DFT results

Calculations on one Cl atom on isolated graphene with one C6 ring removed and the dangling bonds of its 6 rim carbons each saturated by one H with rev-vdW-DF2 on r²SCAN+rVV10 geometries (remark: barely checked against measurements) yield an energy relative to an adatom on the pristine sheet, at its deepest site of -0.66 eV.
Calculations on Ga adatom on a free-standing 1H-WSe₂ monolayer containing a single top-layer Se vacancy with RPBE on r²SCAN+rVV10 geometries (remark: the same calculation in r2SCAN+rVV10 missed its lab check) yield an energy at the most stable site relative to an adatom on the pristine sheet of -0.80 eV.
With r²SCAN+rVV10, we obtain for one Cr adatom on free-standing graphene with an isolated C vacancy at a biaxial tensile strain of 2% (remark: this method missed its lab check) an energy at the most stable site relative to an adatom on the pristine sheet of -5.96 eV and a transition-state energy for passing through the sheet, relative to an adatom on the pristine sheet of -3.33 eV.
With rev-vdW-DF2 on r²SCAN+rVV10 geometries, we obtain for single Sb atom on freestanding 1T-ZrS₂ monolayer with two S vacancies at nearest sites on opposite faces (remark: the same calculation in r2SCAN+rVV10 missed its lab check; may not be converged; the empty opening is metastable) a transition-state energy for passing through the sheet, relative to an adatom on the pristine sheet of -1.47 eV.